Computed values

The reaction [C2H6N]* + Hf(OiPr)4 → OiPr* + [C2H6N]Hf(OiPr)3 (Hf(OiPr)4 = tetraisopropoxohafnium) at a full inhibitor layer of bis(dimethylamino)dimethylsilane (bound by SiMe2(NMe2)2 → SiC4H12N* + C2H6N*; 1.3 per nm²) on clean W(110) (1.48 nm² supercell) was studied in r2SCAN+rVV10 (remark: not checked against measurements), where its overall reaction energy, separated reactants to separated products equals 0.57 eV.
an O vacancy in a stack of monoclinic HfO2(010) between TiN(001) electrodes with 3.7 more O per nm² (2.0 Å from the electrode's outer plane at interface 2, at a site bonded to 2 Hf + 1 Ti, 9.4×10¹³ per cm²) was studied in GGA-PBEsol (remark: one site in one model; the defect moves or rebonds away from this site; includes another atom's leaving its site), where its number of electrons transferred from the defect to the electrode (Bader) equals 1.04.
Within r²SCAN, the Sr-H pair (Sr_Zr–Hᵢ) in monoclinic zirconia in P2₁/c (charge -1, C1 symmetry, local vibrational mode: the highest of 2, mainly a stretch of O-H) (remark: the structure may be metastable in r2SCAN; rough, as the stretch pulls hard on its neighbours) is found to have a harmonic vibrational wavenumber of 3442 1/cm, a harmonic LVM frequency ω after D-for-H substitution at the defect of 2503 1/cm and a harmonic vibrational frequency with ¹⁸O substituted for ¹⁶O at an O site 0.98 Å from the defect H atom of 3431 1/cm.
Within rev-vdW-DF2, the reaction Al(CH3)3Cl* → Al(CH3)3* + Cl* on Rh(111) (remark: an earlier saddle may be higher; the saddle is mainly another motion than the bond's breaking; further bonds break past the saddle) is found to have a d_TS(Al-Cl), breaking bond of 3.39 Å, a magnitude of the imaginary frequency at the transition state in the rigid-slab approximation of 41 1/cm, a net charge on the adsorbate at the saddle point (Bader partitioning) of -0.37 e and a zero-point vibrational energy correction to the forward reaction barrier of -0.06 eV.
Substitutional Pt on the Si site in α-quartz silica (M_tot = 1 μ_B at q = -3, M_tot = 0 μ_B at q = -4) was studied in HISS (remark: one charge is never the lowest (negative U); an unsure charge correction), where its ΔQ (-3/-4) equals 4.63 amu^½ Å and its largest atom displacement on changing charge state, -3/-4 equals 0.66 Å.
Within HISS, oxygen vacancy in amorphous In–Ga–Zn–O (In:Ga:Zn = 3:1:1) (168-atom supercell, sample 2) (remark: a learned potential made the glass; not checked against measurements) is found to have an E_CBM − ε(+2/0), each charge state in its own ground-state site of -0.58 eV.
the gas-phase reaction Al(C2H5)2(acac) → Al(C2H5)2 + acac (acac: acetylacetonate) was studied in a collision-limit estimate on r2SCAN-D4//PBE0-D3(BJ) with Lindemann falloff (remark: not checked against measurements), where its log₁₀ k_ub (s⁻¹), upper bound at T = 300 °C and p(N₂) = 100 Pa equals -29.7.
the nitrogen-on-oxygen substitutional defect in amorphous indium-gallium-zinc oxide (In:Ga:Zn molar ratio of 2:1:3) (O site, d(O–Zn) = 1.98, 2.02 Å and d(O–In) = 2.07, 2.23 Å in the pristine structure) was studied in DD-PBE0 (remark: a learned potential made the glass; not checked against measurements, and a related check on crystals missed; one site in one model), where its trap depth E_c − E_t (-1/+1) equals 1.30 eV and its trap level E_t − E_v (-1/+1) equals 1.76 eV.
Within DD-PBE0 on HSE06 geometries, the W-vacancy pair (W_In–V_Ga) in InGaZnO₄ (IGZO) in P2/m (Ga and Zn ordered in rows, charge +1, spin 1/2, on the In site with 6 O at a mean 2.19 Å, about C1 symmetry, nucleus: Zn with 4 O at 1.94 to 2.00 Å, 1.97 Å from the atom with the most spin) (remark: not fully relaxed) is found to have a zinc-67 nuclear quadrupole coupling constant (NQCC) of -11.0 MHz and a N↑ − N↓ in the atom's Voronoi cell of 0.009 electrons.
the aqueous half-reaction [VO(OH)(H2O)4]⁺ + e⁻ ⇌ [V(OH)3(H2O)3] was studied in ωB97M-V/SMD//B3LYP-D4 with 12 explicit outer waters (remark: the method's mean absolute error on like measurements is 0.19 V), where its standard reduction potential on the SHE scale equals 0.25 V.
the reaction Ru(dmbd)* → Ru* + dmbd* on Ru(0001) (dmbd: 2,3-dimethylbutadiene) was studied in rev-vdW-DF2 (remark: this method puts whole depositions too far uphill), where its energy of reaction with all species adsorbed separately equals -0.15 eV.
the gas-phase dissociative electron attachment e⁻ + MoMeF5 → MoMeF4 + F⁻ was studied in B2GP-PLYP-D3(BJ)//ωB97X-D3(BJ) (remark: not checked against measurements), where its thermochemical threshold at 0 K equals -0.14 eV.
Within ωB97M-V//ωB97X-D3(BJ), the gas-phase dissociation NbBr5⁻ → NbBr4⁻ + Br (remark: not checked against measurements; far from the other functionals) is found to have an energy of dissociation at 0 K of 2.58 eV.
interfacial Ni in the Rh(111)/Ti-TiN(111) coincidence interface (Ti-terminated TiN) (1.00 nm² of interface per solute atom, surface cell ratio 16:13, relative rotation 13.9°, residual TiN strain -0.4% / -0.4%) was studied in r²SCAN (remark: this method missed its lab check; an idealized interface, with no sites tried inside the TiN; the conductor would break within itself first), where its Rice-Wang change in work of separation per solute atom, solute on the TiN fracture surface (negative if embrittling) equals 0.19 eV and its change in ideal work of separation per unit area on solute segregation, solute remaining on the TiN surface equals 0.03 J m-2.
Within r2SCAN+rVV10, a freestanding (101)-oriented tetragonal HfO₂ (P42/nmc) thin film with a thickness of 5 cation layers (indices based on a 3.6 × 3.6 × 5.2 Å unit cell, 2×1 in-plane supercell, no adsorbates) (remark: not checked against measurements) is found to have a cation interlayer distance d_1,2, counted from the surface and averaged over the two sides of the slab of 2.877 Å and a cation interlayer distance d_2,3, counted from the surface and averaged over the two sides of the slab of 2.925 Å.
Within PBEsol on r2SCAN+rVV10 geometries, a freestanding (100)-oriented brookite (Pbca) TiO₂ film 6 cation layers thick (1 oxygen per 28 Å² of each face exchanged for 2 fluorine apiece, indices for lattice parameters 9.2, 5.4 and 5.1 Å) (remark: not checked against measurements; these methods wrongly put other TiO2 phases below rutile) is found to have an energy relative to the bulk rutile (P42/mnm) phase and free HF and H2O at 0 K of -9.8 meV per cation and a ΔE_bulk of the parent crystal vs. rutile (P42/mnm) of -41.9 meV per cation.